Simulation summary

According to DFT-r2SCAN, Sc8Ni2Zn in C2/m has a distance between the nearest scandium and nickel atoms of 2.54 Å, a distance between the nearest scandium and zinc atoms of 2.95 Å and a shortest Sc–Sc bond length of 3.07 Å.
At the DFT-r2SCAN level, KNaAs2O6 in C2/c shows an average partial charge on potassium by Bader partitioning of 0.87 e, an average partial charge on sodium by Bader partitioning of 0.91 e, an average partial charge on arsenic by Bader partitioning of 2.77 e and an average partial charge on oxygen by Bader partitioning of -1.22 e.